Calculated properties

Formula & System & Theory & Remark & (0/−) CTL below the CBM [eV] & (−/2−) CTL below the CBM [eV] & (0/−) CTL above the VBM [eV] & (−/2−) CTL above the VBM [eV] \\
\hline
a-InGaZnO$_{4}$ with interstitial O & at a site where it rests at charge 0 as a peroxide ion, with O bonded to Zn at 2.05 Å, Ga at 2.07 Å, and O bonded to Ga at 1.95 Å, Zn at 2.10 Å, In at 2.28 Å & HSE & a learned potential made the glass; not checked against measurements, and a related check on crystals missed; a single hole may be bound too weakly; one site in one model & 1.10 & 1.19 & 1.26 & 1.17 \\